DFT results

At the r²SCAN+rVV10 level, monoclinic CsCl4 in P21/c shows a shear modulus of elasticity of 5.2 GPa, a Young's modulus of 13.6 GPa, a Poisson's ratio (μ) of 0.32, a theoretical density of 2.95 g cm⁻³, a bulk modulus under hydrostatic loading of 12.1 GPa and a universal anisotropic index of 2.5.